Computed values

monoclinic ordered Ta0.5Nb2.5B4 in #5 was studied in PET-MAD-S 1.6 (machine-learned potential), where its bulk modulus equals 225 GPa.
MnFe5Ni6 in C2/m was studied in MEAM (force field), where its bulk modulus equals 177 GPa.
tetragonal CoNi5Cu4 in #123 was studied in MACE-MPA-0 (machine-learned potential), where its bulk modulus equals 166 GPa.
orthorhombic Au3Ag4 in #71 was studied in GGA-PBEsol, where its bulk modulus equals 143 GPa.
Within PET-OMAD-S (machine-learned potential), rhombohedral RuPtAl4 in #166 is found to have a bulk modulus of 123 GPa.
Within EAM (force field), CuNi5Ag6Al4 in Fmm2 is found to have a bulk modulus of 114 GPa.
orthorhombic ordered Mn2Ga0.5Al0.5 in #65 was studied in GGA-PBEsol, where its bulk modulus equals 230 GPa.
Within PET-OMat-S (machine-learned potential), triclinic Sn3TeSeS2 in #2 is found to have a bulk modulus of 21 GPa.